DFT results

When polar orthorhombic (Pca21) HfO2 with Y on 12.5% of the cation sites and compensating vacancies on 3.12% of the O sites ((001) layer under equibiaxial strain of -2%, one Hf28Y4O62 special quasi-random cell, domain-wall-free switching with interchange of spacer and polar sublayers) is calculated with PBEsol (remark: not checked against measurements; includes an atom's hop to another site), the ΔE_sw (switching barrier) is 48.2 meV per formula unit, the ΔE(reversed − initial), same dopant site occupancy is 39.1 meV per formula unit and the ½ΔP on switching, c-axis component is 46.4 μC/cm2.